revPBE gives hexagonal SiC (P6_3/mmc) (remark: doubtful: it includes the strain energy of another functional's geometry) an E − E(P63mc) of 792.4 meV/atom.